Calculated properties

At the hybrid DFT (HSE06) level, interstitial H near the Al2SiO5/GaN(0001) interface (3.9 Å into the GaN from interface 1, the Ga face, (0001), of GaN against Al2SiO5, bonded to 1 N at charge +1, bonded to 3 Ga at charge -1) (remark: one site in one model; the H stays a proton, with its electrons on the stack's own atoms; this method missed its lab check) shows an isotropic HFCC (69Ga) of the atom with the largest spin population, charge state 0 of 2042.5 MHz.
At the hybrid DFT (HSE06) level, a vacant In site close to the coherent, pseudomorphic In0.5Ga0.5As/InP(001) interface (0.8 Å into the InP from interface 1, at a site bonded to 2 As + 2 P) (remark: one site in one model; the defect moves or rebonds away from this site; this method missed its lab check) shows an isotropic HFCC (69Ga) of the atom with the largest spin population, charge state 0 of 1962.2 MHz.